clean TiN(100) vs. amorphous Si₃N₄ (4.3 NH₂/nm², 4.3 NH/nm²), initial uptake of (1-ethyl-1,4-cyclohexadiene)(ethylbenzene)ruthenium after the inhibitor ethanol (100 Pa; a full layer wherever it stays), precursor pressure of 10 Pa | transition-state theory on rev-vdW-DF2//r²SCAN+rVV10 (no better than guessing on published processes) (remark: this method missed its lab check on sticking probabilities; first steps on ideal surfaces, not a film's selectivity; one patch of a glass that a learned potential made; the limits are for a further step that takes 1 s or no time; the slab has a lower form; this approach missed its lab check on selectivity; uptake on Si3N4 is rough; uptake on TiN(100) may be too low) | lower-bound log₁₀ uptake-rate ratio, TiN(100)/Si₃N₄, at 150 °C -56.6 | lower-bound log₁₀ uptake-rate ratio, TiN(100)/Si₃N₄, at 250 °C -45.5 | lower-bound log₁₀ uptake-rate ratio, TiN(100)/Si₃N₄, at 350 °C -38.0 | upper limit of log10 of the uptake rate on TiN(100) over that on Si₃N₄ at 150 °C -50.5 | upper limit of log10 of the uptake rate on TiN(100) over that on Si₃N₄ at 250 °C -41.3 | upper limit of log10 of the uptake rate on TiN(100) over that on Si₃N₄ at 350 °C -35.0
gaseous GaCl2(NH3), name: amminedichlorogallium | binary-encounter-Bethe (BEB) theory on Hartree-Fock orbitals with an ωB97M-V threshold (remark: not checked against measurements) | 50 eV total electron ionisation (EI) cross-section 11.8 Å² | 70 eV total electron ionisation (EI) cross-section 12.3 Å² | 100 eV total electron ionisation (EI) cross-section 11.9 Å² | 200 eV total electron ionisation (EI) cross-section 9.42 Å² | 500 eV total electron ionisation (EI) cross-section 5.64 Å² | 1000 eV total electron ionisation (EI) cross-section 3.49 Å²